## MoRh2Pd [Pmmn, no. 59]
DFT (r2SCAN) results
44 component of the elastic stiffness tensor in Voigt notation: 100 GPa
55 component of the elastic stiffness tensor in Voigt notation: 94.5 GPa
66 component of the elastic stiffness tensor in Voigt notation: 83.0 GPa

## LiLa(CN2)2 [P21/m]
DFT (r2SCAN) results
11 component of the elastic stiffness tensor in Voigt notation: 117 GPa
12 component of the elastic stiffness tensor in Voigt notation: 62.7 GPa
13 component of the elastic stiffness tensor in Voigt notation: 46.2 GPa
22 component of the elastic stiffness tensor in Voigt notation: 127 GPa
23 component of the elastic stiffness tensor in Voigt notation: 55.5 GPa
33 component of the elastic stiffness tensor in Voigt notation: 172 GPa

## Ruddlesden–Popper Li2SrTa2O7 [I4/mmm, no. 139]
DFT (r2SCAN) results
11 component of the elastic stiffness tensor in Voigt notation: 371 GPa
12 component of the elastic stiffness tensor in Voigt notation: 94.8 GPa
13 component of the elastic stiffness tensor in Voigt notation: 67.0 GPa
33 component of the elastic stiffness tensor in Voigt notation: 103 GPa
44 component of the elastic stiffness tensor in Voigt notation: 86.0 GPa
66 component of the elastic stiffness tensor in Voigt notation: 92.6 GPa

## CaY3Pt4 [Pm, no. 6]
DFT (r2SCAN) results
46 component of the elastic stiffness tensor in Voigt notation: 0.2 GPa

## BaCuMgF7 [P21/c]
DFT (r2SCAN) results
46 component of the elastic stiffness tensor in Voigt notation: -8.0 GPa

## Li2BaMnV2O8 [P-3, no. 147]
r2SCAN+U results
11 component of the elastic stiffness tensor in Voigt notation: 147 GPa
12 component of the elastic stiffness tensor in Voigt notation: 61.6 GPa
13 component of the elastic stiffness tensor in Voigt notation: 50.7 GPa
33 component of the elastic stiffness tensor in Voigt notation: 137 GPa
44 component of the elastic stiffness tensor in Voigt notation: 44.4 GPa
14 component of the elastic stiffness tensor in Voigt notation: -3.4 GPa

## Mo2Cu3Ga8 [I-43d, no. 220]
DFT (r2SCAN) results
11 component of the elastic stiffness tensor in Voigt notation: 168 GPa
12 component of the elastic stiffness tensor in Voigt notation: 91.0 GPa
44 component of the elastic stiffness tensor in Voigt notation: 82.1 GPa

## HfCu6Al [Pmm2, no. 25]
DFT (r2SCAN) results
44 component of the elastic stiffness tensor in Voigt notation: 6.0 GPa
55 component of the elastic stiffness tensor in Voigt notation: 57.0 GPa
66 component of the elastic stiffness tensor in Voigt notation: 20.1 GPa

## Ge4SeS3 [P-1]
r2SCAN+rVV10 results
45 component of the elastic stiffness tensor in Voigt notation: 2.0 GPa
46 component of the elastic stiffness tensor in Voigt notation: -0.2 GPa
56 component of the elastic stiffness tensor in Voigt notation: 0.0 GPa

## Ti5SiB2 [I4/mcm]
DFT (r2SCAN) results
11 component of the elastic stiffness tensor in Voigt notation: 311 GPa
12 component of the elastic stiffness tensor in Voigt notation: 83.1 GPa
13 component of the elastic stiffness tensor in Voigt notation: 105 GPa
33 component of the elastic stiffness tensor in Voigt notation: 255 GPa
44 component of the elastic stiffness tensor in Voigt notation: 119 GPa
66 component of the elastic stiffness tensor in Voigt notation: 94.2 GPa

## In2Te5(II)
r2SCAN+rVV10 results
11 component of the elastic stiffness tensor in Voigt notation: 32.2 GPa
12 component of the elastic stiffness tensor in Voigt notation: 14.0 GPa
13 component of the elastic stiffness tensor in Voigt notation: 9.4 GPa
22 component of the elastic stiffness tensor in Voigt notation: 48.2 GPa
23 component of the elastic stiffness tensor in Voigt notation: 11.3 GPa
33 component of the elastic stiffness tensor in Voigt notation: 27.5 GPa

## V2B3 [Cmcm]
DFT (r2SCAN) results
44 component of the elastic stiffness tensor in Voigt notation: 262 GPa
55 component of the elastic stiffness tensor in Voigt notation: 269 GPa
66 component of the elastic stiffness tensor in Voigt notation: 242 GPa